Computed values

* bixbyite indium oxide in Ia$\bar{3}$, Be–vacancy defect pair (Be$_{In}$–V$_{In}$), at the energy minimum of the migration path: HSE06 (remark: the pair may not be bound; a rival form or path lies close; not checked against measurements) Ω$_{rel}$ for q = -4 with E$_F$ at the valence-band maximum 6.8 Å3, relaxation volume (charge state -4, electron reservoir at the CBM) -16.9 Å3
* β-Si3N4 in P63/m, Si on N's site next to interstitial O, in its lowest form at each charge: r2SCAN (remark: not checked against measurements) Ω$_{rel}$ for q = -1 with E$_F$ at the valence-band maximum 16.4 Å3, relaxation volume (charge state -1, electron reservoir at the CBM) 14.1 Å3, strain derivative of the defect formation energy, dE_f/dε, for biaxial tension in the (001) plane, q = -1, E$_F$ at the VBM -306 meV/%, strain derivative of the defect formation energy for uniaxial stress along [100] (tensile strain positive), charge state -1, E$_F$ at the VBM, minimum over defect orientations -110 meV/%, formation energy change per unit tensile strain under [100] uniaxial stress, highest value over orientations, q = -1, E$_F$ at the valence band maximum -76 meV/%